Simulation summary

Task: estimate the ωB97X-D3(BJ) result for the gas-phase silylation Pt(CH3)3Cp + SiH4 → Pt(SiH3)(CH3)2Cp + CH4.
Answer: first reactant's reacting Pt–C bond length 2.05 angstrom, Mayer's bond order for the reacting platinum-carbon bond in the first-listed reactant 0.94, atomic charge of Pt in the first reactant from Hirshfeld population analysis 0.49 e, second reactant's reacting H–Si bond length 1.48 angstrom and Mayer bond order of the second reactant's reacting hydrogen–silicon bond 0.96

Q: What does ωB97X-D3(BJ) give for the transition state of the gas-phase protolysis Pt(MeCp)(CH3)F2 + HF → Pt(MeCp)F3 + CH4 (on the S = 0 spin surface)?
A: The r(Pt–C) for the bond being broken is 2.24 angstrom, the Mayer bond order of the scissile platinum–carbon bond is 0.51, the r(H–F) for the bond being broken is 1.33 angstrom, the Mayer bond order of the scissile hydrogen–fluorine bond is 0.29, the forming Pt–F bond length is 2.11 angstrom and the Mayer bond order of the forming Pt-F bond is 0.38.